First-principles data

## an O vacancy in a stack of monoclinic HfO2(010) between TiN(001) electrodes with 3.7 more O per nm², 9.6 Å from the electrode's outer plane at interface 1, in the monoclinic HfO2, at a site bonded to 4 Hf, 9.4×10¹³ per cm²
LAK results
remark: one site in one model; includes a wider rearrangement of the stack; not checked against measurements
defect formation energy, E_F set by the metal electrode, μ from the total energy of the O₂ molecule: 6.66 eV
scavenging reaction energy, this site's O to an inner N site of the electrode with the N pushed interface-ward or into the interface, negative if favorable: 7.93 eV
energy change on transferring O from this site to a pre-existing N vacancy in the gate metal (negative if favorable): 2.47 eV
energy to move O from this site to the nearer interface (negative if favorable): 4.38 eV

## F_i in an m-ZrO₂(010) stack between TiN(001) electrodes with 5.5 O/nm² in excess, N = 9.2×10¹³ cm⁻², 2.1 Å from the electrode's outermost plane at interface 1
DFT (PBEsol) results
remark: one site in one model; includes a wider rearrangement of the stack; not checked against measurements
defect formation energy, E_F set by the metal electrode, μ from the total energy of the F₂ molecule: -2.78 eV